NiLa<sub>2</sub>Ba<sub>2</sub>Te<sub>2</sub>O<sub>12</sub> (R-3, No. 148) by r²SCAN+U => magnetization M 0.00 μB/atom
AmPt (Cmcm) by DFT-r2SCAN => magnetization M 3.38 μB/atom
Rb2PuBr6 (P21/c) by r²SCAN+U => magnetization M 0.00 μB/atom
MnMg<sub>3</sub>Li<sub>2</sub>O<sub>6</sub> (C2/m, No. 12) by r²SCAN+U => magnetization M 0.25 μB/atom
Mn2Zn6Ge (C2/m) by DFT-r2SCAN => magnetization M 0.00 μB/atom
NiBiLaBaO<sub>6</sub> (P1, No. 1) by r²SCAN+U => magnetization M 0.00 μB/atom
Be<sub>2</sub>Mn<sub>3</sub>Si<sub>4</sub> (C2/c, No. 15) by DFT-r2SCAN => magnetization M 0.11 μB/atom
Ga<sub>2</sub>PdSr<sub>8</sub> (C2/m, No. 12) by DFT-r2SCAN => magnetization M 0.05 μB/atom
Rh<sub>2</sub>YEuB<sub>2</sub>N<sub>2</sub> (P4mm, No. 99) by DFT-r2SCAN => magnetization M 0.84 μB/atom
Ni<sub>6</sub>CrTi (P-6m2, No. 187) by DFT-r2SCAN => magnetization M 0.00 μB/atom
PuK<sub>3</sub>Cs<sub>2</sub>O<sub>6</sub> (C2/m, No. 12) by DFT-r2SCAN => magnetization M 0.08 μB/atom
ScY<sub>3</sub>Sb<sub>2</sub> (Immm, No. 71) by r²SCAN+rVV10 => magnetization M 0.42 μB/atom